DFT results

With EV93, we obtain for tetragonal Ba1 Sc1 Sn1 (space group No. 129) a density of states within about 0.2 eV of the Fermi level of 1.208 states/eV per atom.
Calculations on Cd replacing Ga in cubic Cr4 Ga1 W1 (space group No. 216) (1 in 4) with r²SCAN yield a substitution energy of 1.31 eV.
With N12, we obtain for a neutral Sb vacancy (4-fold site) in tetragonal Pd1 Rh4 Sb3 Sr2 (space group No. 115) (30-atom cell) a density of states within about 0.4 eV of the Fermi level of 0.693 states/eV per atom.
With LDA, we obtain for Lu substituting for Pb in beta-PbO2 (space group P42/mnm) (12.5% Lu) a calculated gap between filled and empty levels of 0.000 eV.